Simulation summary

| Crystal | Symmetry | Method | Real relative permittivity (n² − k²) at 633 nm | Imaginary part of the dielectric constant at a wavelength of 633 nm |
|---|---|---|---|---|
| SnBiSb2 | P4/mmm | r2SCAN+rVV10 | -39 | 15 |